DFT results

crystal; symmetry; case; functional; remark; result
NH₂ on the (110) surface of molybdenum precovered with 1.7 (CH₃)₃CN species per nm²; -; 1.75 nm² cell; RPBE//rev-vdW-DF2; "the same calculation in rev-vdW-DF2 missed its lab check on clean surfaces; the clean surface's cell may differ in width"; change in adsorbate binding energy from the clean surface (positive = weakened, negative = strengthened) -0.01 eV
amorphous HfO₂ surface with an OH density of 6.7 nm⁻²; -; "reaction O-[C4H12NSi]* + Hf(NEtMe)4 → O-Hf(NEtMe)3* + [C4H12NSi]NEtMe (Hf(NEtMe)4 = tetrakis(ethylmethylamido)hafnium) at a full inhibitor layer of bis(dimethylamino)dimethylsilane (bound by SiMe2(NMe2)2 + H* → SiC4H12N* + C2H7N; 1.7 per nm²), 1.19 nm² cell, gas at 10 Pa"; transition-state theory on optB88-vdW//r2SCAN+rVV10; "not checked against measurements; a higher saddle may lie on the way; from a constrained structure, not a true saddle; one patch of a glass that a learned potential made; other bonds change too; the true top may be higher; with estimated vibrations"; log10[k(250 °C)/s⁻¹] for the adsorbed precursor state reacting -7.2
bare RuAl(110) surface; -; "surface Ru atom (bonded to 6 Al and 4 Ru, and to S of the adsorbate; 0.1 Å above the adsorbate-free surface's top heavy atom; one of 2 alike) beside intact adsorbed EtSH, coverage 1.00 per nm²"; RPBE ΔSCF on r2SCAN+rVV10 geometries; "its lab check passed, but had no case like this; at best metastable, as a reacted form is lower"; Ru 3d5/2 BE shift from the substrate signal 0.20 eV
C₂H₆ on Al/Ir-terminated IrAl(110); -; -; r2SCAN+rVV10//rev-vdW-DF2; the same calculation in rev-vdW-DF2 missed its lab check; "adsorption energy E_ads (negative = bound) -0.26 eV; formation energy referenced to gas-phase CH₄ and H₂ 0.54 eV"
monoclinic P21/c ZrO₂ with 9.38% cation-site Sr doping and 4.69% of O sites vacant for charge compensation; -; stress-free, one quasi-random Zr29Sr3O61 cell; DFT (PBEsol); not checked against measurements; "short lattice constant of the pseudocubic cell 5.186 angstrom; intermediate axis length of the pseudocubic unit cell 5.216 angstrom; longest pseudocubic lattice constant 5.343 angstrom"
polar orthorhombic ZrO₂ with both Si substitution (6.25% of cation sites) and uncompensated O-site vacancies (1.56% of O sites); -; stress-free, one quasi-random Zr30Si2O63 cell, single domain, axis 1 the long one and 3 along the polarization as counted from fluorite; HSE06 hybrid DFT; not checked against measurements; "e33 -1.49 C/m2; e31 -1.76 C/m2; e32 -1.34 C/m2; e15 -0.28 C/m2; e24 0.62 C/m2"
cubic Sc2O3; Ia-3; C migration by the interstitial mechanism, path: the lowest for long-range travel, charge +4; HSE06 hybrid DFT; "a rival form or path lies close; not checked against measurements"; "activation volume for migration (positive when the barrier increases with pressure) -0.9 Å3; lowest slope of migration energy vs. tensile biaxial strain in the (001) plane among hop orientations -91 meV/%; rate of change of the diffusion barrier with equibiaxial tensile strain in the (001) plane, highest value over orientations 72 meV/%; smallest signed change in migration barrier per unit tensile strain over all orientations, uniaxial stress along [110] -46 meV/%; maximum strain derivative of the migration barrier over orientations, uniaxial stress along [110] (tensile strain positive) 86 meV/%"
vitreous Al₂SiO₅; -; one H2 molecule, at one cell's bottleneck, in a ring of 2 Al, 3 Si and 5 O atoms, centred 1.64 Å from the nearest atom of the undisturbed glass, closest contact H to O 2.00 Å; transition-state theory on r2SCAN+rVV10; "not checked against measurements; a learned potential made the glass; uncertain by an order of magnitude or more; a real film may be far more permeable"; "cell-specific log10 permeability (mol/(m s Pa), dilute gas, T = 25 °C) -37.4; cell-specific log10 permeability (mol/(m s Pa), dilute gas, T = 200 °C) -28.5; cell-specific log10 permeability (mol/(m s Pa), dilute gas, T = 400 °C) -24.0; cell-specific log10 permeability (mol/(m s Pa), dilute gas, T = 900 °C) -19.4"
amorphous-phase Ga₂O₃; -; "O atom (bonded to 3 Ga; 3.43 Å from the defect) at interstitial H (charge -1; as H on metal; nearest metals Ga at 1.6 Å, Ga at 1.7 Å, Ga at 2.5 Å, Ga at 2.6 Å and Ga at 3.2 Å)"; HSE06 on r2SCAN geometries; "such values missed their lab check; a learned potential made the glass; usually not the lowest form at this charge"; ¹⁷O C_Q 5.68 MHz
SrTiO₃ (perovskite, 8 f.u.) with 1 Ga-for-Ti and 1 Ta-for-Ti substitutions; -; lowest arrangement found, stress-free, space group R3, pseudocubic axes a ≤ b ≤ c, single domain at 0 K and fixed strain; DFT (PBEsol); "the same calculation in r2SCAN+rVV10 missed its lab check; functionals disagree over twofold along one direction; functionals disagree on whether it's polar; the cell is polar, so this may be a frozen ferroelectric's response; omits the quantum motion that keeps real SrTiO3 non-polar"; "orientationally averaged static dielectric constant 155; zero-frequency relative permittivity along a 155; static dielectric constant along b 155; c-axis static dielectric constant 155"
monoclinic HfO2(001) between Ti3AlC(001) electrodes; -; "C atom (bonded to 6 Ti at 2.02 to 2.10 Å; 2.9 Å from the defect's centre; 2.0 Å into the electrode from the electrode's outer plane) at interstitial H (4.1 Å into the electrode from the electrode's outer plane) in a stack"; LAK ΔSCF on r2SCAN geometries; "atoms' shifts narrowly missed their lab check; one small model of the interface; the stack's own moments are left out"; C 1s CLS vs. the same atom with the defect absent 0.02 eV
amorphous Si3N4 with 4.3 F and 4.3 NH per nm²; -; etch step (*N)3SiF + H2O(g) → (*N)2SiF(OH) + *NH (H2O breaking the Si-N back bond), at the Si that starts bonded to F at 1.58, N at 1.73, N at 1.77 and N at 1.80 Å, whose 1.80 Å bond breaks, 1.16 nm² cell; r2SCAN+rVV10; "not checked against measurements; one patch of a glass that a learned potential made; one site of one small amorphous model; the surface is metastable, as it has a lower form"; initial-state adsorption energy Ead (negative for binding) -0.64 eV
amorphous In-Ga-Zn oxide (In:Ga:Zn = 1:1:4); -; "Zn atom (bonded to 4 O; 3.54 Å from the defect) at an O vacancy holding two H (charge 0; as two H on metals; the missing O was bonded to 1 In and 3 Zn; nearest metals Zn at 1.9 Å, Zn at 2.1 Å, Zn at 2.3 Å, In at 2.6 Å and Zn at 3.1 Å)"; r2SCAN meta-GGA; "such values missed their lab check; a learned potential made the glass"; "⁶⁷Zn quadrupolar coupling constant C_Q 29.9 MHz; quadrupolar asymmetry 0.50"
an O vacancy holding two H in amorphous Ga-Zn oxide (Ga:Zn = 2:1); -; Fermi level at the conduction band minimum, against ½O2 and ½H2; HSE06 (relaxed in HSE06); "a learned potential made the glass; not checked against measurements"; "site-to-site standard deviation of the formation energy in charge state +2 0.59 eV; site-to-site standard deviation of the formation energy in charge state 0 0.24 eV"
Si₂₂C₂₂O₃₃H₆₆ supercell representing low-k OSG (SiCOH) with one terminal methyl per Si; -; reaction Si-O + HF → Si-F + H-O of one molecule with one Si-O bond, at one 1.63 Å bond picked as typical, with the attacked Si bonded to 3 O and 1 C, and the leaving O to 2 Si at an angle of 133° to the bond; transition-state theory on r2SCAN+rVV10; "not checked against measurements; the glass is a bond-switching model; no tunnelling or back reaction"; log₁₀ A (pre-exponential factor A in s⁻¹, with zero-point correction, 900 °C) 12.1
bulk MgF₂ crystal; P42/mnm; etch reaction MgF2(s) + 2 HCOOH(g) → Mg(HCOO)2(g) + 2 HF(g); HSE06-D3(BJ)//r2SCAN+rVV10; only r2SCAN+rVV10 has a lab check's verdict; overall reaction energy per atom removed 3.34 eV
the reaction PF2O* → PF2* + O* on Ir(111); -; -; rev-vdW-DF2; not checked against measurements; ΔEr (each adsorbed species calculated separately) 0.44 eV
gaseous Cu(nacnac)(NH3); -; name: ammine(N,N'-dimethyl-2,4-pentanediiminato)copper; ωB97M-V//ωB97X-D3(BJ); "not checked against measurements; the ion is at best metastable; a dipole-bound anion wouldn't show in this basis"; adiabatic electron affinity EA_ad (anion fragments into a weakly bound complex) -0.65 eV
reaction Sc(Cp)* → Sc* + (Cp)* on Sc/Si-terminated ScSi(010) (axes c < a < b); -; -; harmonic transition-state theory on rev-vdW-DF2; "this method missed its lab check on barriers; the program warned about an electronic state; DFT didn't follow the whole path"; "log₁₀ of the forward rate constant kf (s⁻¹) at 200 °C -0.1; log₁₀ of the forward rate constant kf (s⁻¹) at 300 °C 2.2; log₁₀ of the forward rate constant kf (s⁻¹) at 400 °C 3.7; log10 of the reverse rate constant in s⁻¹ at 300 °C, per site at unit coverages 9.1"
amorphous Al₂O₃ surface with an OH density of 7.2 nm⁻²; -; "reaction O-H* + MoF6 → O-MoF5* + HF at a full inhibitor layer of bis(dimethylamino)dimethylsilane (bound by SiMe2(NMe2)2 + H* → SiC4H12N* + C2H7N; 1.8 per nm²), 1.11 nm² cell, gas at 10 Pa"; transition-state theory on rev-vdW-DF2//r2SCAN+rVV10; "not checked against measurements; from a constrained structure, not a true saddle; one patch of a glass that a learned potential made; the slab has a lower form; the top may be a constrained point on the way into the layer; with estimated vibrations"; "lg(r_net / s⁻¹) per site, competing pathways excluded, T = 250 °C -2.9; lg(r_net / s⁻¹) per site, competing pathways excluded, T = 400 °C -2.4; lg(r_net / s⁻¹) per site, competing pathways excluded, T = 550 °C -2.0"
amorphous In-Ga-Zn-O (In:Ga:Zn = 5:1:6); -; "O atom (bonded to 3 In and 1 Zn; 3.82 Å from the defect) at interstitial H (charge -1; as H on metal; nearest metals In at 1.8 Å, Zn at 2.2 Å, Zn at 2.5 Å, Zn at 3.2 Å and In at 3.3 Å)"; r2SCAN meta-GGA; "such values missed their lab check; a learned potential made the glass; usually not the lowest form at this charge"; "¹⁷O C_Q -1.72 MHz; quadrupolar asymmetry 0.80"
amorphous In-Ga-Zn oxide (In:Ga:Zn = 10:1:1); -; "O atom (bonded to 4 In; 2.93 Å from the defect) at interstitial H (charge -1; as a hydroxyl; nearest metals Zn at 2.3 Å, Ga at 2.4 Å, In at 2.6 Å, In at 2.6 Å and In at 2.9 Å)"; LAK on r2SCAN geometries; "such values missed their lab check; a learned potential made the glass; it may ionize in a larger cell; metals trap two of the electrons, and in HSE06 such forms are almost never as stable as charge +1; includes a lasting rearrangement of the glass"; ¹⁷O C_Q -1.57 MHz
amorphous SiO₂ surface with an OH density of 4.1 nm⁻²; -; "reaction O-H* + MoO2Cl2 → O-MoO2Cl* + HCl at a full inhibitor layer of butyltrihydroxysilane (bound by Si(nBu)(OH)3 + H* → SiC4H11O2* + H2O; 2.8 per nm²), 1.45 nm² cell, gas at 10 Pa"; transition-state theory on ωB97M-V//r2SCAN+rVV10; "not checked against measurements; an unconfirmed saddle; one patch of a glass that a learned potential made; the slab has a lower form; with estimated vibrations"; log10[k(400 °C)/s⁻¹] for the adsorbed precursor state reacting 3.1
a-Si₂N₂O with mixed termination (1.7 NH₂ + 3.4 OH + 3.4 NH per nm²); -; reaction N-H* + SiMe3(NMe2) → N-SiMe3* + HNMe2 (SiMe3(NMe2) = (dimethylamino)trimethylsilane), 1.18 nm² cell, gas at 10 Pa; transition-state theory on rev-vdW-DF2//r2SCAN+rVV10; "this method missed its lab check on sticking probabilities; its edge-sharing tetrahedra may be unusually reactive; one patch of a glass that a learned potential made; the slab has a lower form; with estimated vibrations"; log10[k(250 °C)/s⁻¹] for the adsorbed precursor state reacting -0.2
one Mo atom on free-standing graphene with a divacancy rebuilt as three pentagons and three heptagons; -; -; rev-vdW-DF2 on r2SCAN+rVV10 geometries; "not checked against measurements; the saddle is unconfirmed"; penetration barrier through the sheet from the landing site 3.11 eV
*CHNH → *CNH + *H on t-MoSi₂(112) (tetragonal phase, Si-terminated); -; -; harmonic transition-state theory on optB88-vdW//rev-vdW-DF2; the same calculation in rev-vdW-DF2 missed its lab check on barriers; "log₁₀ of the forward rate constant kf (s⁻¹) at 200 °C 2.4; log₁₀ of the forward rate constant kf (s⁻¹) at 300 °C 4.3; log₁₀ of the forward rate constant kf (s⁻¹) at 400 °C 5.6; log10 of the reverse rate constant in s⁻¹ at 300 °C, per site at unit coverages 3.0"
gas-phase dissociation nPrSH → CH2CH2SH + CH3; -; parent molecule: 1-propanethiol; B2GP-PLYP-D3(BJ)//ωB97X-D3(BJ); not checked against measurements; ΔE_diss(0 K) 3.65 eV
orthorhombic nickel silicide NiSi; Pnma, orthorhombic; disorder due to antisite defects, long-range order parameter 0.75, where 1 is ordered and 0 random; r2SCAN on PBEsol geometries; "the lattice partly rebuilt itself on relaxing; a cell changed shape, which a film might not allow; not fully relaxed"; "approximate percentage of the projected density of states at EF on Ni atoms 82 %; approximate percentage of the projected density of states at EF on Si atoms 17 %"
diamond cubic Si; Fd-3m; interstitial C next to interstitial O, charge +1, Cs symmetry, local vibrational mode: the 4th highest of 4; r2SCAN meta-GGA; -; "harm. freq. 566 1/cm; harmonic LVM frequency with the defect's ¹⁶O replaced by ¹⁸O 561 1/cm; harmonic LVM frequency ω with one ³⁰Si instead of ²⁸Si at a distance of 1.77 Å from the defect O atom 558 1/cm"
the gas-phase dissociation CrO2Cl⁺ → CrOCl + O⁺; -; -; ωB97M-V//ωB97X-D3(BJ); "not checked against measurements; the double hybrid and the other functionals disagree; unsure, as CCSD(T) disagrees"; ΔE of dissociation at 0 K 7.14 eV
TiAl3; I4/mmm; Ga on Ti's site, rich limits set by the pure elements or spontaneous vacancies, ignoring other compounds; PBEsol on r2SCAN geometries; not checked against measurements; "solution energy of Ga under Ti-rich conditions, relative to bulk Ga 2.34 eV; solution energy of Ga under Al-rich conditions, relative to bulk Ga 0.72 eV"
wurtzite AlN with Gd on 8.33% of the cation sites; -; (0001) film at 0% biaxial strain, one quasi-random Al44Gd4N48 cell, lowest unconstrained path found for polarization reversal in 48 formula units; DFT-LDA; not checked against measurements; energy barrier to polarisation reversal, ΔEb 73.4 meV per formula unit